According to rVV10, Zr substituting for Hf in ScHfTe4 (P2/m) (1 in 4) has a substitution energy E_sub of -0.21 eV.
At the optB88-vdW level, substitutional Ba on the Sr site (BaSr) in SrNbNO2 (P4mm, no. 99) (1/8 substitution) (remark: doubtful: it includes the strain energy of another functional's geometry) shows a substitution energy E_sub of 0.05 eV.
According to PET-OMat-S (machine-learned potential), substitutional Ru on the Ir site (RuIr) in skutterudite iridium triarsenide (1/8 substitution) has a substitution energy E_sub of 0.40 eV.
According to vdW-DF-cx, Mn substituting for Fe (site 2 of 2) in LiFeO3 (P1) (1 in 6) (remark: not the ground state; doubtful: it includes the strain energy of another functional's geometry) has a substitution energy E_sub of -1.13 eV.
At the PBEsol level, Ag substituting for Au in AuCu2In (I-4m2) (1 in 9) shows a substitution energy E_sub of 0.40 eV.
According to PBEsol, substitutional Zn on the Al site (ZnAl) (next to 2 As and 2 P) in Ga3Al4P2As5 (I-4m2, no. 119) (1/8 substitution) has a substitution energy E_sub of 1.20 eV.
At the PBEsol level, substitutional Fe on the Pd site (FePd) in CoPdNi2 (P-6m2, no. 187) (1/9 substitution) shows a substitution energy E_sub of -0.46 eV.
At the HSE06 level, substitutional Sn on the Si site (SnSi) in Sr2SiO4 (strontium orthosilicate) (Fddd, no. 70) (1/6 substitution) shows a substitution energy E_sub of 5.39 eV.